Computed values

6H-silicon carbide, substitutional aluminum impurity at the silicon site (site 3 of 3), 1 in 24 by PET-OMAD-S+D3(BJ) (machine-learned potential) -> energy of substitution 1.60 eV
Sb2STe2 (space group #160) by vdW-DF-cx -> theoretical largest gap near EF 0.395 eV, theoretical electronic gap between occupied and empty levels 0.395 eV
antifluorite lithium selenide by HSE06 -> theoretical Eg 3.86 eV
SnGe (space group P3m1) by PBE -> DOS within ~0.4 eV of EF 0.148 states/eV per atom